First-principles data

Formula	Space group	Case	Theory	Nearest-neighbour Hf–F distance, charge state +2 [Å]	Displacement of Hf from the lattice site in charge state +2 [Å]	Nearest-neighbour Hf–F distance, charge state +1 [Å]	Displacement of Hf from the lattice site in charge state +1 [Å]	Nearest-neighbour Hf–F distance, charge state 0 [Å]	Displacement of Hf from the lattice site in charge state 0 [Å]
rutile MgF2	P42/mnm, #136	Hf substituting for Mg	DD-RSH-CAM	1.98	0.01	2.03	0.01	2.14	0.02